Computed values

DFT-LDA gives ReTa (space group #65) an average DOS within approximately ±0.2 eV of the Fermi level of 0.520 states/eV per atom and a mean carrier speed at the Fermi energy of 7.148 10⁵ m/s.

revPBE+D3(BJ) predicts that ordered Ge$_{0.5}$Sn$_{2.5}$N$_4$ (space group #6) (biaxially strained by +2% in the (001) plane) (remark: doubtful: it includes the strain energy of another functional's geometry) has a total energy per atom referenced to zero strain of 12.80 meV/atom.

optB88-vdW predicts that HfS$_4$Sn (space group #10) (biaxially strained by +3% in the (100) plane) has a total energy per atom referenced to zero strain of 16.51 meV/atom and a mean biaxial stress (tension positive) of 3.623 GPa.

WC gives Gd$_2$O$_2$Se (gadolinium oxyselenide) (space group #164) a maximum atom-resolved spin moment of 6.892 μB.

HSE06@PBE gives an atomically thin sheet of PdTe$_2$ (palladium ditelluride) (biaxially strained in plane by -2%) an E$_{vac}$ − E$_{CBM}$ of 3.69 eV.

DFT (r2SCAN) predicts that Pt$_7$Si$_8$Zr (space group #6) has a mean distance between the zirconium site and the 10 closest atoms of 2.787 angstrom.

DFT (PBEsol) gives an atomically thin sheet of AlN (aluminium nitride) (uniaxial ε = -1.6% along the shortest lattice translation) an ionization energy of 5.42 eV.

DFT (PBE) predicts that Pb2HfRuO6 (space group P4/mmm) (at 6 GPa) has a net magnetic moment μ of 0.16 μ_B/atom.